DFT results

| Formula | Space group | System | Functional | Remark | Defect formation energy [eV] |
|---|---|---|---|---|---|
| Pb3SSe3Sn | Pmm2 | neutral selenium-site vacancy (site 3 of 3), 32-atom cell, from the pure elements | DFT-LDA | doubtful | 2.36 |